Computed values

Q: What does DD-RSH-CAM give for a substitutional La impurity at the In site in InAl$_7$N$_8$ (indium aluminum nitride) in Cm (chemically ordered alloy) (remark: a charge may not be stable; less sure for a partly filled d or f shell)?
A: The double donor level (2+/1+) above E$_v$ is 0.52 eV, the double donor level (2+/1+) below E$_c$ is 4.71 eV, the donor level (1+/0) above E$_v$ is 1.31 eV and the donor level (1+/0) below E$_c$ is 3.91 eV.

Task: estimate the HSE06 on r2SCAN geometries result for an O atom (bonded to 3 In and 1 Ga; 3.97 Å from the defect) at an O vacancy holding one H (charge -1; as H on metal; the missing O was bonded to 1 In and 2 Ga; nearest metals Ga at 1.9 Å, In at 2.0 Å, Ga at 2.4 Å, Ga at 3.4 Å and Ga at 3.6 Å) in amorphous oxide of In and Ga in the atomic ratio 1:5 (remark: such values missed their lab check; a learned potential made the glass; metals trap two of the electrons, and in HSE06 such forms are almost never as stable as charge +1).
Answer: electric quadrupole coupling constant C_Q of the O-17 nucleus 2.46 MHz

Q: What does harmonic transition-state theory on rev-vdW-DF2 give for the surface reaction cyclo[CH(SiI$_2$)CHCHCHCH]* → cyclo[CH(SiI)CHCHCHCH]* + I* over the Si-terminated (10$\bar{1}$2) plane of NbSi$_2$ (remark: this method missed its lab check on barriers; a bond is so stretched that an adsorbate may be little more than its pieces)?
A: The log10 of the forward rate coefficient in s⁻¹ at 200 °C is 10.1, the log10 of the forward rate coefficient in s⁻¹ at 300 °C is 10.4 and the log10 of the forward rate coefficient in s⁻¹ at 400 °C is 10.7.

Q: What does r2SCAN+rVV10 give for H2O adsorbed on a full inhibitor layer of methanesulfonic acid (bound by MeSO3H → CH3SO3* + ½ H2; 5.4 per nm²) on clean Cu(111) surface (in-plane cell area 1.48 nm²) (remark: includes a rearrangement of the surface)?
A: The shortest oxygen–copper distance, from the molecule to the surface is 2.02 Å, the shortest hydrogen–oxygen distance, from the molecule to the surface is 1.63 Å, the shortest hydrogen–sulfur distance, from the molecule to the surface is 2.69 Å and the net QTAIM (Bader) charge of the adsorbed species is 0.07 e.

Q: What does harmonic transition-state theory on rev-vdW-DF2 give for *CH$_2$CH → *C$_2$H$_2$ + *H on NiSi$_2$(111) (Si-terminated) (remark: this method missed its lab check on barriers)?
A: The log10 of the forward rate coefficient in s⁻¹ at 200 °C is -1.0, the log10 of the forward rate coefficient in s⁻¹ at 300 °C is 1.2, the log10 of the forward rate coefficient in s⁻¹ at 400 °C is 2.8 and the log10(k$_{rev}$/s⁻¹) at 300 °C, per site at unit coverages is 5.0.

Q: What does HSE06 give for a substitutional Zn impurity at the In site in cubic indium oxide (charge +1, spin 1, on the In site with 6 O at a mean 2.19 Å, about C2 symmetry, nucleus: In with 6 O at 2.11 to 2.25 Å, 4.36 Å from the atom with the most spin, mean of 2 alike) (remark: a lower, rearranged state exists)?
A: The NQCC of ¹¹⁵In is -142 MHz, the EFG asymmetry (V$_{xx}$ − V$_{yy}$)/V$_{zz}$ is 0.16, the ∫(ρ↑ − ρ↓) dV over the atom's Voronoi cell is 0.000 electrons, the s-projected spin magnetization within the atom's PAW sphere is -0.001 electrons and the d contribution to the site's PAW-sphere spin magnetisation is 0.001 electrons.

Q: What does PBE0-D3(BJ)//ωB97X-D3(BJ) give for the gas-phase dissociative ionization e⁻ + GeHFCl → GeFCl + H⁺ + 2 e⁻ (remark: not checked against measurements)?
A: The E$_{th}$ (thermochemical, 0 K) is 14.81 eV.

Task: estimate the HSE06 on r2SCAN+rVV10 geometries result for rutile-phase TiO$_2$ with 1 substitutional Zr on the Ti sublattice per 8-formula-unit supercell (film orientation: (001), biaxial strain: 0%, SG: C2/m) (remark: not checked against measurements).
Answer: computed band-gap energy 3.53 eV

Task: estimate the RPBE//rev-vdW-DF2 result for the reaction chain-C6* → CCCCC* + C* on Al/Rh-terminated RhAl(110) (chain-C6: a chain of bare carbon atoms).
Answer: reaction barrier measured from the adsorbed reactant 2.43 eV

Task: estimate the HSE06 on r2SCAN geometries result for a Ga atom (bonded to 4 O; 2.99 Å from the defect) at an O vacancy holding one H (charge -1; as H on metal; the missing O was bonded to 2 In and 1 Zn; nearest metals In at 1.8 Å, In at 1.8 Å, Zn at 2.0 Å, Ga at 3.0 Å and Ga at 3.4 Å) in amorphous InGaZnO$_4$ generated with a cooling rate of 3 K/ps (remark: such values missed their lab check; a learned potential made the glass; metals trap two of the electrons, and in HSE06 such forms are almost never as stable as charge +1; the sign means little, as η is near 1).
Answer: quadrupole interaction constant C_Q of the ⁷¹Ga nucleus 17.6 MHz

Q: What does r2SCAN+rVV10 give for perovskite TbScO3 (stress-free, space group Pnma) (remark: not checked against measurements)?
A: The average bond length d$_{av}$ of Tb is 2.338 Å, the shortest bond distance involving terbium is 2.228 Å, the effective CN of Tb atoms is 5.9, the max. Tb displacement from ideal site is 0.37 Å, the average bond length d$_{av}$ of Sc is 2.093 Å and the shortest bond distance involving scandium is 2.075 Å.

Q: What does RPBE//rev-vdW-DF2 give for the reaction Ti(N(CH3)2)Cl* → TiCl* + N(CH3)2* on Al-terminated Al3Ti(110) (remark: this method puts whole depositions too far uphill; the program warned about an electronic state)?
A: The surface reaction energy ΔE, each adsorbate in its own cell is 0.24 eV.

Task: estimate the r2SCAN result for polar orthorhombic (Pca21) Hf$_{0.5}$Zr$_{0.5}$O$_2$ with Ce on 12.5% of the cation sites ((111) thin film under 0% epitaxial strain, equal biaxial, one Hf$_{14}$Zr$_{14}$Ce$_4$O$_{64}$ SQS supercell, single-domain, Cartesian 1 along the longest lattice vector of the polar cell, 3 along +P with fluorite as the zero of polarization) (remark: not checked against measurements).
Answer: elastic tensor component C$_{11}$ 339 GPa, elastic tensor component C$_{22}$ 386 GPa, elastic tensor component C$_{33}$ 382 GPa, elastic tensor component C$_{23}$ 134 GPa, elastic tensor component C$_{13}$ 110 GPa and elastic tensor component C$_{12}$ 136 GPa

Task: estimate the PBEsol result for the band of the skeletal bend at Al bonded to four N (mixed with the rock of CH3 bonded to Al and Si; symmetric Si-C stretch of CH3 bonded to Si; the higher in wavenumber of 2 such; one mode per cell) at the reacting site after the step SiMe3(NMe2) → SiMe3* + NMe2* on bare AlN(10-10) (0.9 nm² cell) (remark: not checked against measurements; the product may have lower forms; less sure, as it couples to atoms that were held; rough, from few k-points).
Answer: I$_{IR}$ per cell (in-plane, x + y) 260 km/mol

Task: estimate the RPBE//rev-vdW-DF2 result for the dissociation of adsorbed C$_2$H$_4$ into adsorbed CH$_2$CH and H on CH$_3$C-precovered Rh(111) (6.0 CH$_3$C per nm²) (slab cell with a surface area of 1.01 nm²) (remark: not checked against measurements).
Answer: surface reaction energy ΔE, each adsorbate in its own cell 0.06 eV

Q: What does PBEsol give for He at an interstitial site in low quartz (silica) (lowest-energy structure on the migration pathway) (remark: not checked against measurements)?
A: The defect relaxation volume for q = 0 is 10.5 Å³.

Q: What does ωB97X-D3(BJ) give for gaseous Ru(PhEt)(chd)⁺ (doublet, cation of: (1,3-cyclohexadiene)(ethylbenzene)ruthenium)?
A: The zero-point energy is 7.821 eV.

Task: estimate the RPBE on r2SCAN geometries result for interstitial Pd diffusion in nickel monosilicide (NiSi) in Pnma (c > a > b) (remark: not checked against measurements).
Answer: diffusion barrier along [010] 2.34 eV, migration energy in the (100) plane 2.40 eV, barrier to long-range 3D migration 2.48 eV, solution energy at the highest saddle point, relative to bulk Pd 3.01 eV, true interstitial energy above the ground-state configuration on a host lattice site 1.49 eV and migration barrier for purely interstitial diffusion, without occupying a host lattice site 1.32 eV

Task: estimate the transition-state theory on rev-vdW-DF2//r2SCAN+rVV10 result for the reaction Ru(tmm)(CO)3 → C7H5O3Ru* + H* (by C-H scission; Ru(tmm)(CO)3 = tricarbonyl(trimethylenemethane)ruthenium) at a full inhibitor layer of hexanethiol (bound by HexSH → C6H13S* + ½ H2; 5.7 per nm²), less one molecule per cell, on clean Ru(0001) surface (supercell area 1.57 nm², p$_{gas}$ = 10 Pa) (remark: not checked against measurements; assumes that the H is carried off; with estimated vibrations).
Answer: log₁₀ of the net reaction rate per surface site (s⁻¹) at 150 °C, side reactions ignored -13.0, log₁₀ of the net reaction rate per surface site (s⁻¹) at 250 °C, side reactions ignored -10.7 and log₁₀ of the net reaction rate per surface site (s⁻¹) at 350 °C, side reactions ignored -9.2

Q: What does r2SCAN+rVV10 give for HfI4 adsorbed on a full inhibitor layer of butanethiol (bound by BuSH + OH* → C4H9S* + H2O; 3.3 per nm²) on non-crystalline HfO$_2$ with 6.7 surface OH groups per square nanometer (in-plane cell area 1.19 nm²) (remark: not checked against measurements; includes a rearrangement of the surface; one patch of a glass that a learned potential made)?
A: The molecular adsorption energy (negative if bound) is -1.23 eV.

Task: estimate the PBE0-D3(BJ)//ωB97X-D3(BJ) result for gaseous LiH (name: lithium hydride) (remark: not checked against measurements; more diffuse functions might bind the anion more).
Answer: VDE of the anion 0.44 eV

Q: What does scalar-relativistic MP2 give for a pair of neutral Cl and Ag atoms in vacuum (b = 0 trajectory on the lowest electronic state found, as a function of relative translational energy) (remark: not checked against measurements)?
A: The minimum internuclear distance at a collision energy of 1 eV is 1.714 Å, the minimum internuclear distance at a collision energy of 3 eV is 1.643 Å, the minimum internuclear distance at a collision energy of 10 eV is 1.489 Å, the minimum internuclear distance at a collision energy of 30 eV is 1.279 Å, the minimum internuclear distance at a collision energy of 100 eV is 1.019 Å and the minimum internuclear distance at a collision energy of 300 eV is 0.800 Å.

Q: What does ωB97M-V/SMD//B3LYP-D4 give for the H$_2$O$_2$-induced oxidation in water of the Ge–Si linkage in a GeH(SiH$_3$)F–SiH$_3$ cluster representing SiGe (alternative path (not the lowest found) via multi-step oxidation, 3 extra explicit waters, 1 M etchant) (remark: this method missed its lab check; ωB97M-V's barriers for Ge and SiGe are far above those from measured etch rates)?
A: The activation free energy at 25 °C (largest rise from the reactants or any earlier minimum) is 102.3 kJ/mol.

Q: What does optB88-vdW//rev-vdW-DF2 give for the bond-breaking step that turns adsorbed AlCl3F into adsorbed AlCl2F plus chlorine adatom on Al/Ir-terminated IrAl(110) (remark: the same calculation in rev-vdW-DF2 missed its lab check)?
A: The reaction barrier measured from the adsorbed reactant is 0.59 eV.

Q: What does r2SCAN+rVV10 give for a (100)-cut slab of B1-MgO (Fm-3m) with 8 cationic layers and vacuum on both sides (2×2 supercell, 2 HCl adsorbed on each surface per 35 Å² cell) (remark: not checked against measurements; sensitive to the arrangement of H)?
A: The ⟨d$_{bond}$⟩ in cation layer 1 from the higher-E$_{vac}$ face is 2.122 Å, the ⟨d$_{bond}$⟩ in cation layer 2 from the higher-E$_{vac}$ face is 2.088 Å, the ⟨d$_{bond}$⟩ in cation layer 3 from the higher-E$_{vac}$ face is 2.095 Å, the ⟨d$_{bond}$⟩ in cation layer 4 from the higher-E$_{vac}$ face is 2.093 Å, the ⟨d$_{bond}$⟩ in cation layer 5 from the higher-E$_{vac}$ face is 2.094 Å and the ⟨d$_{bond}$⟩ in cation layer 6 from the higher-E$_{vac}$ face is 2.095 Å.

Q: What does PBEsol on r2SCAN+rVV10 geometries give for an isolated slab of 8 cation layers cleaved from bulk α-Al$_2$O$_3$ (corundum, R$\bar{3}$c) along the (0001) plane (NH$_3$ adsorbed on both surfaces at 1 per 20 Å² each, indexed to lattice parameters 4.8, 4.8 and 13.0 Å) (remark: not checked against measurements; sensitive to the arrangement of H)?
A: The size of the vacuum-level shift from one face to the other is 0.00 eV.

Task: estimate the r2SCAN+rVV10 result for the etch step (*N)2(*NH)SiF + H2O(g) → (*N)(*NH)SiF(OH) + *NH (H2O breaking the Si-N back bond (to *N)) on β-Si3N4(0001) with 6.0 OH and 6.0 NH per nm² (1.50 nm² cell) (remark: the surface is metastable, as it has a lower form).
Answer: ΔE$_{ZPE}$ of adsorption into the pre-reaction state 0.09 eV and zero-point vibrational energy (ZPVE) contribution to the reaction energy from isolated reactants to product 0.12 eV

Q: What does r2SCAN give for an O atom (bonded to 2 In and 1 Ga; 2.29 Å from the defect) at interstitial H (charge +1; as a hydroxyl; nearest metals In at 2.7 Å, In at 2.8 Å, In at 2.8 Å, Ga at 3.0 Å and In at 3.2 Å) in amorphous oxide of In and Ga in the atomic ratio 3:1 (remark: such values missed their lab check; a learned potential made the glass; includes a lasting rearrangement of the glass; the sign means little, as η is near 1)?
A: The electric quadrupole coupling constant C_Q of the O-17 nucleus is 4.16 MHz and the electric-field-gradient (EFG) asymmetry η is 0.90.

Task: estimate the ωB97M-V//PBE0-D3(BJ) result for the gas-phase reaction CrCl → Cr + Cl.
Answer: BDE at 298 K 382.8 kJ/mol, free energy change ΔG for the reaction at 298 K, 1 bar 356 kJ/mol, free energy change ΔG for the reaction at 500 K, 1 bar 338 kJ/mol and free energy change ΔG for the reaction at 700 K, 1 bar 320 kJ/mol

Q: What does RPBE//r2SCAN+rVV10 give for the reaction OH* → O* + H* (decomposition of an adsorbed fragment; the group's H moves to a surface Si atom that is two bonds from its site, and its O atom bonds to a surface Si atom that is bonded to its site) at the two atoms of one dimer (Si-OH and Si-H) on Si(001)-(2×1) with no spectator adsorbates around the reaction site (in-plane supercell area 2.36 nm²) (remark: r2SCAN+rVV10 missed its lab check on barriers; a spin crossing wasn't calculated; its electronic state is in doubt)?
A: The E$_a$ (relative to the path's starting point) is 1.60 eV and the reverse barrier is 1.29 eV.

Task: estimate the binary-encounter-Bethe (BEB) theory on Hartree-Fock orbitals with an ωB97M-V threshold result for gaseous IrCl2(OH) (name: dichloro(hydroxo)iridium) (remark: not checked against measurements; Hartree-Fock's electronic state may differ from DFT's; a ground state's spin is unsure).
Answer: 10 eV total electron ionisation (EI) cross-section 0.0813 Å², 12 eV total electron ionisation (EI) cross-section 0.413 Å², 15 eV total electron ionisation (EI) cross-section 1.54 Å², 20 eV total electron ionisation (EI) cross-section 4.35 Å², 30 eV total electron ionisation (EI) cross-section 8.38 Å² and 50 eV total electron ionisation (EI) cross-section 11.8 Å²

Task: estimate the harmonic transition-state theory on optB88-vdW//rev-vdW-DF2 result for the reaction CH3* → CH2* + H* on Si-terminated tetragonal WSi2(112) (remark: the same calculation in rev-vdW-DF2 missed its lab check on barriers; the surface itself rearranges).
Answer: log10 of the forward rate coefficient in s⁻¹ at 200 °C -3.7, log10 of the forward rate coefficient in s⁻¹ at 300 °C -0.9, log10 of the forward rate coefficient in s⁻¹ at 400 °C 1.1 and log10(k$_{rev}$/s⁻¹) at 300 °C, per site at unit coverages 2.9